With anisotropic Eliashberg theory in PBEsol, we obtain for LuGaI (#164) a critical temperature within the anisotropic Migdal–Eliashberg formalism of 0.0 K.
With anisotropic Eliashberg theory in PBEsol, we obtain for ThRuBi (#216) a critical temperature within the anisotropic Migdal–Eliashberg formalism of 15.2 K.